We ran PBEsol on ZnAg2SiTe4 (space group I-42m) (remark: without LO-TO splitting) and found that its highest-frequency Γ mode without LO–TO splitting is 339 1/cm.
We ran HSE06 on SrInGa (space group P3m1) (remark: doubtful: it relaxed to a cell whose proportions differ from the given one's by over 8%) and found that its lowest optical-branch frequency at the BZ center (negative for an imaginary mode) is 47.41 1/cm.
We ran r2SCAN on ZrV (space group P4/nmm) and found that its electrical resistivity at 300 K is 44.9 uOhm cm.
When scandium monotelluride (ScTe) (space group P4/nmm) is calculated with SCAN+rVV10, the formation energy is -1.24 eV per atom.
We ran vdW-DF-C09 on Lu2CuAu (space group Fm-3m) and found that its mean density of states in a window of roughly ±0.2 eV centred on EF is 0.482 states/eV per atom and its mean magnitude of the group velocity on the Fermi surface is 5.056 10⁵ m/s.
When Sn2Si3 (space group Imm2) (at 1.5 GPa) is calculated with HISS, the cell volume per atom is 24.7 Å³ per atom.
When MgHgZn2Se4 (space group P-4m2) is calculated with LDA, the computed lowest direct band-gap energy E_dir is 0.496 eV.
When Ni4LiCu (space group P2/m) is calculated with PBEsol, the computed band gap is 0.00 eV.
When BeZnTe2 (space group R3m) is calculated with PBEsol (remark: doubtful: it relaxed to a cell whose proportions differ from the given one's by over 8%), the computed band gap is 1.70 eV.
We ran mBEEF on HfSc3Ta4Ga4 (space group I4mm) and found that its mean density of states in a window of roughly ±0.4 eV centred on EF is 0.719 states/eV per atom.
We ran PET-OMat-S (machine-learned potential) on Zr4SnGe (space group Imma) and found that its lowest optical-branch frequency at the BZ center (negative for an imaginary mode) is 71.97 1/cm.
When Hg5MnSe2Te4 (space group P3m1) is calculated with r²SCAN+rVV10 (remark: not the ground state), the formation energy is -0.23 eV per atom.
We ran LDA on SrIn5 (space group F-43m) and found that its cell volume per atom is 26.5 Å³ per atom.
When ScTaB4 (space group Immm) is calculated with HISS, the computed band gap is 0.00 eV.
When WVTe4 (space group P-6m2) is calculated with rVV10, the lowest optical-branch frequency at the BZ center (negative for an imaginary mode) is 21.37 1/cm.
We ran r2SCAN on CsSrTlI6 (space group P312) (on the lattice of CsSrInI6) (remark: without LO-TO splitting) and found that its highest-frequency Γ mode without LO–TO splitting is 133 1/cm.